DFT results

| Crystal | Symmetry | System | Method | Remark | E_surf [J m-2] |
|---|---|---|---|---|---|
| Pd5AlP (110) | P4/mmm | - | r2SCAN | - | 1.72 |
| ScZr4N5 (001) | I4/m | - | r2SCAN | - | 1.59 |
| half-Heusler LuPdBi (100) | F-43m | - | r²SCAN+rVV10 | - | 1.28 |
| Cd2SeS | I-42d | (001) surface | r2SCAN | - | 0.54 |
| orthorhombic ZnSnN2 (010) | Pna21 | - | r²SCAN+rVV10 | - | 1.84 |
| Sr3Al3N5 | P-1 | (21-2) surface | r2SCAN | - | 1.19 |
| Fe3Si2 (0001) | R-3m | - | r2SCAN | - | 1.93 |
| La3Pt4Zn7 | Immm | (013) surface | r2SCAN | perhaps lowered by a distortion | 1.07 |
| LiBiF4 (100) | I41/a | - | r²SCAN+rVV10 | - | 0.60 |
| Ba3N (10-10) | P63/mcm | - | r²SCAN+rVV10 | - | 0.27 |
| RuTeSe (100) | P213 | - | r²SCAN+rVV10 | - | 1.21 |
| TlSbP2Se6 (10-2) | P21 | - | r²SCAN+rVV10 | - | 0.28 |